First-principles data

* InGaZnO₄ quenched into the amorphous state at 3 K ps⁻¹, In atom (neighbours O at 2.00, 2.05 and 2.27 Å; H at 1.81 Å; nearest metal Zn at 3.25 Å; 1.81 Å from the defect) at an O vacancy holding two H (charge 0; as two H on metals; the missing O was bonded to 2 In and 1 Zn; nearest metals In at 2.0 Å, In at 2.1 Å, Zn at 2.2 Å, Ga at 2.9 Å and Zn at 3.3 Å): HSE06 on r2SCAN geometries (remark: such values missed their lab check, which had only other elements; a learned potential made the glass; the sign means little, as η is near 1) quadrupole coupling C_Q of ¹¹⁵In -374 MHz, field-gradient asymmetry η 0.91
* amorphous oxide with a metal composition of In:Ga:Zn = 5:1:3, In atom (bonded to 5 O; to 6 O without the defect; 2.35 Å from the defect) at an O vacancy holding two H (charge +2; as one H on metal and a hydroxyl; the missing O was bonded to 3 In and 1 Ga; nearest metals Ga at 1.8 Å, In at 2.3 Å, In at 2.3 Å, In at 2.3 Å and In at 3.5 Å): HSE06 on r2SCAN geometries (remark: such values missed their lab check, which had only other elements; a learned potential made the glass) quadrupole coupling C_Q of ¹¹⁵In 159 MHz
* amorphous In-Ga-Zn oxide (In:Ga:Zn = 2:2:1), In atom (bonded to 4 O at 2.06 to 2.16 Å), defect-free, quenched sample 2: HSE06 on r2SCAN geometries (remark: such values missed their lab check, which had only other elements; a learned potential made the glass) quadrupole coupling C_Q of ¹¹⁵In -311 MHz
* amorphous oxide with a metal composition of In:Ga:Zn = 2:1:1, In atom (bonded to 5 O at 2.07 to 2.24 Å), quenched structure 6, no defects: LAK on r2SCAN geometries (remark: such values missed their lab check, which had only other elements; a learned potential made the glass) quadrupole coupling C_Q of ¹¹⁵In 168 MHz